Calculated properties

1. SnCd2S4 [No. 121]: r2SCAN density 4.175 g/cm^3, ⟨dNN⟩ 2.448 Å, cell length a 5.922 Å, lattice parameter c 10.70 Å, mean nearest-neighbour (NN) distance of sulfur for a coordination number of 3 2.502 Å
2. YRhCuSi2 [I-4m2]: r2SCAN density 6.467 g/cm^3, ⟨dNN⟩ 2.521 Å, cell length a 4.021 Å, lattice parameter c 9.895 Å, average of the 4 shortest interatomic distances from the Rh site 2.387 Å
3. FeMnO3 [No. 146]: PBEsol density 5.567 g/cm^3, ⟨dNN⟩ 1.921 Å, cell length a 4.929 Å, lattice parameter c 13.50 Å, average of the 6 shortest interatomic distances from the Mn site 1.955 Å [observed: FeMnO3 (bixbyite, Ia-3): density 5.032 g/cm³ (X-ray)]
4. TlAlSc2 [No. 225]: r2SCAN density 6.267 g/cm^3, ⟨dNN⟩ 3.024 Å, cell length a 6.983 Å, average of the 8 shortest interatomic distances from the Tl site 3.024 Å
5. Rh3Sc2Mg2 [No. 166]: r2SCAN density 5.966 g/cm^3, ⟨dNN⟩ 2.684 Å, cell length a 4.497 Å, lattice parameter c 21.32 Å, mean first-shell distance at the Rh site 2.858 Å
6. Zn3AuCdRh [No. 139]: r2SCAN density 10.96 g/cm^3, ⟨dNN⟩ 2.673 Å, cell length a 4.339 Å, lattice parameter c 19.59 Å, mean nearest-neighbour (NN) distance of gold for a coordination number of 14 2.950 Å, mean nearest-neighbour (NN) distance of cadmium for a coordination number of 14 2.946 Å
7. Au3Sr2BaO6 [No. 12]: r2SCAN density 6.607 g/cm^3, ⟨dNN⟩ 2.075 Å, cell length a 6.949 Å, lattice constant b 12.03 Å, lattice parameter c 6.442 Å, angle β between the conventional lattice vectors a and c 111.1 °
8. Mg2NbN3 [C2/c]: HSE06 density 4.171 g/cm^3, ⟨dNN⟩ 1.999 Å, cell length a 9.468 Å, lattice constant b 6.139 Å, lattice parameter c 5.683 Å, angle β between the conventional lattice vectors a and c 117.8 °
9. TiLa2MgO6 [No. 148]: r2SCAN density 6.098 g/cm^3, ⟨dNN⟩ 2.055 Å, cell length a 5.591 Å, lattice parameter c 13.46 Å, average of the 6 shortest interatomic distances from the Ti site 1.955 Å
10. Ga2Cu2La [No. 139]: r2SCAN density 7.317 g/cm^3, ⟨dNN⟩ 2.628 Å, cell length a 4.342 Å, lattice parameter c 9.760 Å, average of the 4 shortest interatomic distances from the Cu site 2.468 Å
11. TiZrHfS2Se4 [No. 8]: r2SCAN+D3(BJ) density 5.513 g/cm^3, ⟨dNN⟩ 2.555 Å, cell length a 19.02 Å, lattice constant b 3.661 Å, lattice parameter c 6.036 Å, angle β between the conventional lattice vectors a and c 90.12 °
12. InB4P4Sb [No. 44]: r2SCAN density 4.418 g/cm^3, ⟨dNN⟩ 2.084 Å, cell length a 3.439 Å, lattice constant b 3.447 Å, lattice parameter c 25.61 Å, average of the 4 shortest interatomic distances from the In site 2.476 Å